[RPBE ΔSCF on r²SCAN+rVV10 geometries] bare (110) face of RuAl, Br atom (bonded to 2 Ru of the surface) of reacted SiBr4 (split into BrSi (on Ru), 2 × Br (on Al and Ru) and Br (on Ru)), adsorbed at an areal density of 1.00/nm² (remark: its lab check passed, but had no case like this; other products may be lower): binding energy Eb of the bromine 3d5/2 level with respect to the Fermi energy after calibration to one experimental line = 69.01 eV
[r²SCAN + T-matrix and Boltzmann transport] C (No. 227), bismuth on a lattice site (Bi_C), charge state +1, free-carrier scattering neglected (remark: this method missed its lab check on dopants that give free carriers): defect concentration for a 10% reduction in lattice thermal conductivity at 300 K = 1e+18 cm^-3, defect concentration for a 50% reduction in lattice thermal conductivity at 300 K = 1.5e+19 cm^-3
[rev-vdW-DF2] the reaction cyclo[C(CHCH3)CHCH(O)CHCHCH]* → cyclo[C(CHCH2)CHCH(O)CHCHCH]* + H* on Mo(111) (remark: not checked against measurements): reaction energy with each species adsorbed separately = -0.33 eV
[r²SCAN+rVV10//rev-vdW-DF2] the reaction SiHCl3* → SiHCl2* + Cl* on Rh(111) (remark: not checked against measurements; the slab's lower magnetic state isn't used): reaction energy with each species adsorbed separately = -1.96 eV
[detailed balance with unit sticking on r²SCAN+rVV10//rev-vdW-DF2] HF adsorbate on the silicon-terminated (111) face of TiSi2 in the C54 structure (remark: the same calculation in rev-vdW-DF2 missed its lab check on binding energies): log10 of the rate constant for desorption in s⁻¹ at 200 °C = 11.7, log10 of the rate constant for desorption in s⁻¹ at 300 °C = 11.9, log10 of the rate constant for desorption in s⁻¹ at 400 °C = 12.1
[PBEsol (partly with r²SCAN force constants) + T-matrix and Boltzmann transport] diamond cubic Si, nitrogen interstitial (N_i), charge state q = 0, spin S = 1/2, defect density 1×10²⁰ cm⁻³ (remark: the same calculation in r2SCAN missed its lab check; leaves out scattering by the defect's spin or reorientation; from a small supercell, whose images affect the defect strongly): reduction in lattice thermal conductivity at 300 K = 43 %, 300 K thermal resistivity rise due to defects = 5.8 m K/kW
[r²SCAN+rVV10] amorphous SiO2 of ordinary density, built by bond switching, reaction Si-O + NH3 → Si-NH2 + H-O of one molecule with one Si-O bond, at one 1.64 Å bond picked for a low product, with the attacked Si bonded to 4 O, and the leaving O to 2 Si at an angle of 143° to the bond (remark: the glass is a bond-switching model; rough, as the saddle's unstable mode wasn't resolved): zero-point energy (ZPE) contribution to the transition state energy, referenced to the isolated molecule and the empty glass = 0.09 eV
[HSE06] PtTaTe5 (No. 63), r²SCAN geometry, a < b < c setting (remark: without dispersion, so weakly bound layers or chains may lie too far apart): Sharvin conductance per unit area through the (111) plane = 0.246 ×10¹⁵ S/m²
[r²SCAN+rVV10] vacancy-compensated Nd-doped Pca2₁ Hf0.5Zr0.5O2, Nd on 12.5% of cation sites and vacancies on 3.12% of O sites, cell and ions relaxed to zero stress, single Hf14Zr14Nd4O62 SQS cell, single-domain state, 1 along the long axis, 3 along P measured from the fluorite phase (remark: not checked against measurements): piezoelectric coefficient e33 = -1.03 C/m2, piezoelectric coefficient e31 = -0.42 C/m2, piezoelectric coefficient e32 = -1.22 C/m2, piezoelectric coefficient e15 = 0.16 C/m2, piezoelectric coefficient e24 = 0.71 C/m2
[optB88-vdW//rev-vdW-DF2] the reaction SiI2N(C(CH3)(NCH(CH3)2))(CH(CH3)2)* → SiIN(C(CH3)(NCH(CH3)2))(CH(CH3)2)* + I* on Si-terminated CoSi2(111) (remark: not checked against measurements): reaction energy with each species adsorbed separately = -0.54 eV
[ωB97X-D3(BJ)] gaseous WCl5(SMe2)⁺, singlet, cation of: pentachloro(dimethyl sulfide)tungsten: largest chlorine–tungsten–sulfur bond angle = 178 °
[rev-vdW-DF2] adsorbed CH3CH(CH3)NCH2 on Ni/Si-terminated NiSi(111): zero-point energy change on adsorption (ΔZPE) = 0.06 eV, net Bader charge of the adsorbate = -1.38 e, adsorbate-induced work function change, one adsorbate per 1.16 nm² = -0.80 eV, upper end of the adsorbate's harmonic vibrational spectrum = 3015 cm^-1
[HISS] ordered Hf0.5Zr0.5O2 (No. 7), yttrium-for-hafnium substitution (Y_Hf), spin state with total moment 2 μB for defect charge +1 and 1 μB for defect charge 0, metastable form of the defect at charge 0 (remark: the same atoms are lower as another defect; such values missed their lab check): vertical optical emission energy, conduction band to defect, charge +1 before capture = 4.11 eV
[PBEsol] vacancy-compensated Er-doped Pca2₁ ZrO2, Er on 6.25% of cation sites and vacancies on 1.56% of O sites, one Zr30Er2O63 quasi-random supercell as a single-domain (001) film, equibiaxial strain of +2%, Voigt axes set with 1 on the long axis and 3 on the polarization vector counted from the fluorite structure (remark: not checked against measurements): piezoelectric coefficient e33 = -1.97 C/m2, piezoelectric coefficient e31 = -2.50 C/m2, piezoelectric coefficient e32 = -1.94 C/m2, piezoelectric coefficient e15 = -0.49 C/m2, piezoelectric coefficient e24 = 0.58 C/m2
[r²SCAN+rVV10] Cu_5 on Ru(0001)-(2×2)-O (0.25 ML, hcp sites), most stable 3D or vertical isomer (remark: the slab's magnetism may be an artefact): min. d(Cu–Cu), intracluster = 2.36 Å, minimum distance to surface O atoms = 1.97 Å, net atomic charge summed over the cluster, Bader method = 0.89 e, net spin magnetisation of the cluster by Hirshfeld partitioning = 0.0 μB, cluster/support interaction energy with the isolated cluster kept at its adsorbed geometry (positive for attraction) = 8.44 eV
[HSE06 ΔSCF on r²SCAN geometries] amorphous Ga-Zn oxide (Ga:Zn = 1:1), Ga atom (with a share of the trapped electrons; neighbours O at 1.88, 1.92 and 2.00 Å; nearest metal Ga at 2.41 Å; 2.68 Å from the defect) at interstitial H (charge -1; as a hydroxyl; nearest metals Ga at 2.4 Å, Ga at 2.5 Å, Zn at 2.5 Å, Ga at 2.7 Å and Ga at 2.9 Å) (remark: not checked against measurements; a learned potential made the glass; metals trap two of the electrons, and in HSE06 such forms are almost never as stable as charge +1; includes a lasting rearrangement of the glass; without the cell's charged background, about 0.2 eV higher per unit of positive charge): gallium 2p core-level binding energy minus its mean value in the film without defects = -0.32 eV
[r2SCAN] Ir (No. 225), platinum on a lattice site (Pt_Ir): relaxation volume in a 216-site supercell = 1.1 Å3, separation between the defect atom and its nearest Ir neighbour = 2.74 Å, net atomic charge of the Pt defect atom from Bader analysis = -0.17 e
[r²SCAN+rVV10] a-HfO2 with a surface OH coverage of 6.7 per nm², reaction O-H* + MoO2Cl2 → O-MoO2Cl* + HCl at a full inhibitor layer of butylphosphonic acid (bound by BuPO3H2 + OH* → PC4H10O3* + H2O; 3.3 per nm²), less one molecule per cell,, supercell area of 1.19 nm² (remark: one patch of a glass that a learned potential made): interatomic distance between the reacting hydrogen and chlorine atoms at the transition state = 1.40 Å, interatomic distance between the reacting molybdenum and oxygen atoms at the transition state = 2.02 Å, interatomic distance between the reacting oxygen and hydrogen atoms at the transition state = 1.49 Å, interatomic distance between the reacting molybdenum and chlorine atoms at the transition state = 2.97 Å
[r2SCAN] O solute at the Σ13 (320)/[001] symmetrical tilt grain boundary of fcc Cu, replacing Cu at the most compressed boundary site, coverage of one solute atom per 0.69 nm² (remark: this method missed its lab check): E_seg relative to an interstitial site in bulk Cu (negative if bound) = -1.02 eV
[r²SCAN+rVV10] bare W(110) surface, reaction FC6H4NH2 → C6H5FN* + H* (by N-H scission), supercell area of 1.13 nm² (remark: this method missed its lab check on barriers): activation energy from the adsorbed state = 0.91 eV, ETS relative to the separated reactants = -2.63 eV
[PBE0-D3(BJ)/SMD//B3LYP-D4] the aqueous cleavage of the Si-O bond of Si(OSiH3)2(CH3)-OSiH3 (a cluster model of a low-k organosilicate) by H2O2 (keeping its O-O bond), 3 further explicit waters, etchant at 1 mol/L, associative path (remark: this method missed its lab check): free energy of the pre-reaction complex with respect to the isolated reactants at 25 °C = 32.4 kJ/mol, ΔG of the adduct intermediate with respect to the separate reactants at 25 °C = 107.7 kJ/mol, product-complex free energy at 25 °C, referenced to the free reactants = 47.3 kJ/mol
[ωB97X-D3(BJ)] abstraction WOF4(g) + H(g) → WOF3(g) + HF(g): r(H–F) for the bond formed in the second product = 0.93 Å, Mayer bond order of the second product's new hydrogen–fluorine bond = 0.97
[r2SCAN] vacancy-compensated Ca-doped Pca2₁ HfO2, Ca on 3.12% of cation sites and vacancies on 1.56% of O sites, one Hf31CaO63 quasi-random supercell as a single-domain (001) film, equibiaxial strain of 0%, Voigt axes set with 1 on the long axis and 3 on the polarization vector counted from the fluorite structure (remark: not checked against measurements): piezoelectric coefficient e33 = -1.17 C/m2, piezoelectric coefficient e31 = -1.61 C/m2, piezoelectric coefficient e32 = -1.43 C/m2, piezoelectric coefficient e15 = -0.26 C/m2, piezoelectric coefficient e24 = 0.57 C/m2
[LAK on r²SCAN geometries] amorphous In-Ga-Zn oxide (In:Ga:Zn = 1:3:2), Zn atom (bonded to 4 O; 3.50 Å from the defect) (the higher in coupling of 2 such) at an O vacancy holding one H (charge -1; as H on metal; the missing O was bonded to 3 Ga; nearest metals Ga at 1.4 Å, In at 2.1 Å, Zn at 2.4 Å, Ga at 3.3 Å and Ga at 3.4 Å) (remark: such values missed their lab check; a learned potential made the glass; metals trap two of the electrons, and in HSE06 such forms are almost never as stable as charge +1; the sign means little, as η is near 1): ⁶⁷Zn quadrupole coupling constant (C_Q) = 30.0 MHz
[PBEsol] diamond-cubic Ge, diffusion of interstitial platinum, path: the lowest for long-range travel, charge 0 (remark: the same calculation in r2SCAN missed its lab check): minimum eigenvalue of ΔPij = Pij(saddle) − ⟨Pij(ground state)⟩, averaged over orientations, P being the elastic dipole tensor (positive for expansion) = -3.6 eV, intermediate principal value of the saddle-point elastic dipole tensor relative to the orientation-averaged ground state (positive = expansive) = -3.4 eV, largest eigenvalue of ΔPij = Pij(saddle) − ⟨Pij(ground state)⟩ averaged over orientations (positive for lattice expansion) = 2.9 eV
[ωB97M-V without VV10//ωB97X-D3(BJ)] gaseous GaFBr2, name: dibromofluorogallium (remark: not checked against measurements): static electronic polarizability (αxx + αyy + αzz)/3 = 10.3 Å3
[PBEsol] polar orthorhombic (Pca21) Hf0.5Zr0.5O2 with Ge on 6.25% of the cation sites, (111) film at +1% biaxial strain, one quasi-random Hf15Zr15Ge2O64 cell, uniform polarization reversal through the tetragonal structure (remark: the same calculation in r2SCAN+rVV10 missed its lab check; the tetragonal structure is distorted; real films switch at far lower fields): intrinsic coercive field from max. dE/dP along the path, forward switching = 8.4 MV/cm, intrinsic coercive field from the maximum slope of the switching path, backward = 9.0 MV/cm
[a collision-limit estimate on ωB97M-V//PBE0-D3(BJ)] gas-phase reaction PEt2 → PEt + Et (remark: not checked against measurements): upper limit of log10 k∞ (k∞ in s⁻¹) at 200 °C = -11.1, upper limit of log10 k∞ (k∞ in s⁻¹) at 300 °C = -5.6, upper limit of log10 k∞ (k∞ in s⁻¹) at 400 °C = -1.8
[r2SCAN] interstitial O2 in an amorphous In–Ga–Zn oxide with atomic ratio In:Ga:Zn = 1:3:6, charge -1, as a superoxide ion, with O bonded to Zn at 2.11 Å, Zn at 2.13 Å, and O bonded to Zn at 2.36 Å (remark: a learned potential made the glass): O–O bond length = 1.329 Å, harmonic frequency of the defect's highest localized mode with the host clamped = 1153 cm^-1, mean Bader atomic charge QB of the specified O atoms = -0.40 e
[a collision-limit estimate on r²SCAN-D4//PBE0-D3(BJ) with Lindemann falloff] the gas-phase reaction CH3C(CH3)2CH3 → CH3C(CH2)(CH3)CH3 + H (remark: not checked against measurements): upper-limit log10 k (k in s⁻¹) at 300 °C with 100 Pa of N2 as bath gas = -18.6
[PBEsol on rescaled r²SCAN geometries] Ru2Si (No. 62), freestanding 0.99 nm thick membrane with (001) surface orientation, made, [010] transport at 300 K, 16 atomic layers, two Si-terminated surfaces with an as-cut outer Si–Ru interlayer distance of 0.24 Å (remark: not checked against measurements): width-normalised ballistic conductance for a chemical potential shift of -0.2 eV = 9.82 G₀/nm, width-normalised ballistic conductance for a chemical potential shift of -0.1 eV = 10.1 G₀/nm, width-normalised ballistic conductance for a chemical potential shift of +0.1 eV = 8.67 G₀/nm, width-normalised ballistic conductance for a chemical potential shift of +0.2 eV = 9.43 G₀/nm
[ωB97M-V//ωB97X-D3(BJ)] the gas-phase dissociation SiH2(OtBu) → SiH2 + OtBu (remark: not checked against measurements): bond dissociation energy (BDE) at 0 K = 3.63 eV